{"formula": "clean (0001) surface of ruthenium", "case": "reaction HfCp2Cl2 → Hf(C5H5)2Cl* + Cl* (HfCp2Cl2 = dichlorobis(cyclopentadienyl)hafnium), at a gas pressure of 10 Pa, in a 1.01 nm² simulation cell", "xc": "transition-state theory on optB88-vdW//r2SCAN+rVV10", "remark": "r2SCAN+rVV10 missed its lab check on sticking probabilities; a higher saddle may lie on the way; other bonds change too", "base-10 logarithm of the unimolecular rate constant from the adsorbed state in s⁻¹ at 250 °C": 12.0}
{"formula": "amorphous SiO2 with 4.1×10¹⁴ OH/cm²", "case": "reaction aniline → NHPh* + H* (by N-H scission, opening one of the surface's Si-O bonds), at a gas pressure of 10 Pa, in a 1.45 nm² simulation cell", "xc": "transition-state theory on rev-vdW-DF2//r2SCAN+rVV10", "remark": "this method missed its lab check on sticking probabilities; one patch of a glass that a learned potential made; the slab has a lower form; with estimated vibrations", "base-10 logarithm of the unimolecular rate constant from the adsorbed state in s⁻¹ at 250 °C": -4.9}
{"formula": "β-Si3N4(0001) with 6.0 × 10¹⁴ cm⁻² OH and 6.0 × 10¹⁴ cm⁻² NH", "case": "reaction BuSH → SBu* + H* (by S-H scission, opening one of the surface's Si-N bonds; BuSH = butanethiol), at a gas pressure of 10 Pa, in a 1.50 nm² simulation cell", "xc": "transition-state theory on rev-vdW-DF2//r2SCAN+rVV10", "remark": "this method missed its lab check on sticking probabilities; a higher saddle may lie on the way; a lower path may exist; the slab has a lower form; with estimated vibrations", "base-10 logarithm of the unimolecular rate constant from the adsorbed state in s⁻¹ at 250 °C": -10.9}
{"formula": "amorphous Al2O3 with 7.2×10¹⁴ OH/cm²", "case": "reaction HCOOH → O2CH* + H* (by O-H scission), at a gas pressure of 10 Pa, in a 1.11 nm² simulation cell", "xc": "transition-state theory on HSE06-D3(BJ)//r2SCAN+rVV10", "remark": "r2SCAN+rVV10 missed its lab check on sticking probabilities; includes a surface proton's move; one patch of a glass that a learned potential made; the slab has a lower form; with estimated vibrations", "base-10 logarithm of the unimolecular rate constant from the adsorbed state in s⁻¹ at 250 °C": 9.9}